RuAsSe [P-1, triclinic]; r2SCAN+rVV10; B0: 152 GPa
Sn2GeTe3 [P31]; r2SCAN; B0: 30 GPa
YCo2Ge [Pnma, orthorhombic]; r2SCAN; B0: 110 GPa
CsPaO3 [Pm-3m, cubic]; r2SCAN; B0: 142 GPa